trigonal BaMg2N2 (P-3m1) was studied in SCAN, where its theoretical VBM–CBM gap equals 1.25 eV.